Calculated properties

When Cu₄Ti₃O₈ [P2/m, No. 10] is calculated with r2SCAN, the average voltage vs. Li down to 0.05 V is 0.97 V, the lithium storage capacity with a lower cutoff voltage of 0.05 V is 816 mAh/g and the volume change on Li uptake down to 0.05 V is 61 %.
We ran r²SCAN+rVV10 on Li₆AlCl₉ [P3̄1m, No. 162] (metal: Li, role: anode) and found that its average voltage vs. Li down to 0.05 V is 1.27 V, its lithium storage capacity with a lower cutoff voltage of 0.05 V is 311 mAh/g and its volume change on Li uptake down to 0.05 V is 17 %.